SevenNet-0 (machine-learned potential) predicts that Zn2TeSe (P-4m2) has a mixing energy relative to ZnTe and ZnSe in the F-43m structure of 20.25 meV/atom.